Simulation summary

Within BEEF-vdW on rev-vdW-DF2 geometries, an ordered monolayer of the thiol C4H10S (R-SH → RS* + ½ H2, R = butyl) on pristine Cu(110) (5.58 molecules per nm², 1 per cell) (remark: this kind of calculation missed its lab check; without the metal adatoms that real thiolates bind; such changes were mostly too negative; a thicker slab binds a little more weakly) is found to have a ΔWF upon coating of -0.51 eV.
Within LAK on r2SCAN geometries, a Ga atom (neighbours O at 1.82 and 1.83 Å; H at 1.72 Å; nearest metal In at 3.02 Å; 1.72 Å from the defect) with the most spin in its sphere at an O vacancy holding one H (charge 0; as H on metal; the missing O was bonded to 3 In; nearest metals Ga at 2.0 Å, In at 2.3 Å, In at 2.3 Å, In at 2.6 Å and In at 3.7 Å) in amorphous multicomponent oxide with In, Ga and Zn cations in a mole ratio of 4:1:1 (remark: a learned potential made the glass; the structure isn't a minimum in HSE06; it may ionize in a larger cell; this form is never the stable one in HSE06) is found to have a s-projected atomic spin population (PAW sphere) of 0.111 electrons, a p-orbital spin population in the atom's PAW sphere of 0.114 electrons and an on-site d spin population (PAW sphere) of 0.004 electrons.
A top Ni atom (originally bonded to 5 Cl) carrying 1 acnac (the surface has 1 Cl fewer; acnac = 4-iminopent-2-en-2-olate) on NiCl2(10-14) (1.44 nm² cell) was studied in r2SCAN+rVV10, where its q$_{Bader}$(Ni) equals 1.08 e, its Σq_Bader over the ligands equals -0.43 e, its Ni atom outward displacement equals 0.16 angstrom, its shortest bond length between the Ni atom and the surface equals 2.37 angstrom and its number of bonds still linking the Ni atom to the surface equals 4.
The Be$_\text{Al}$ defect in Ta$_2$AlC [P6$_3$/mmc, #194] was studied in PBEsol on r2SCAN geometries (remark: not checked against measurements), where its defect formation energy of dissolved Be, chemical potentials fixed by bulk Be and bulk Al equals 1.08 eV.